First-principles data

bixbyite In2O3 [Ia-3], Ga on In's site next to Zr on In's site, charge +1, on the In site with 6 O at 2.18 Å and the In site with 6 O at 2.13 to 2.23 Å by r2SCAN (remark: such values missed their lab check, which had only other elements) -> In 3d binding energy shift relative to defect-free bulk in the initial-state approximation (single atom 2.8 Å from the defect centre) 0.39 eV, In 3d binding energy shift relative to defect-free bulk in the initial-state approximation (single atom 3.8 Å from the defect centre) 0.27 eV, In 3d binding energy shift relative to defect-free bulk in the initial-state approximation (single atom 3.9 Å from the defect centre) 0.45 eV, In 3d binding energy shift relative to defect-free bulk in the initial-state approximation (single atom 4.5 Å from the defect centre) 0.22 eV, In 3d binding energy shift relative to defect-free bulk in the initial-state approximation (single atom 4.6 Å from the defect centre) 0.23 eV, In 3d binding energy shift relative to defect-free bulk in the initial-state approximation (single atom 5.3 Å from the defect centre) 0.41 eV
zinc-blende InP [F-43m], P on In's site next to P on In's site, charge 0 by r2SCAN (remark: such values missed their lab check, which had only other elements; one k-point can split like atoms by about 0.3 eV) -> In 3d binding energy shift from the defect-free crystal in the initial-state approximation, for one atom 3.4 Å from the defect centre (lower value of 2 site types at this distance) 0.14 eV, initial-state In 3d core-level binding energy shift relative to the pristine crystal for an atom 3.4 Å from the defect center (higher value of 2 inequivalent site types at that distance) 0.46 eV, P 2p binding energy shift relative to defect-free bulk in the initial-state approximation (single atom 3.6 Å from the defect centre) 0.75 eV, P 2p binding energy shift relative to defect-free bulk in the initial-state approximation (single atom 3.7 Å from the defect centre) 0.38 eV, P 2p binding energy shift relative to defect-free bulk in the initial-state approximation (single atom 4.0 Å from the defect centre) 0.61 eV, In 3d binding energy shift relative to defect-free bulk in the initial-state approximation (single atom 4.1 Å from the defect centre) -0.08 eV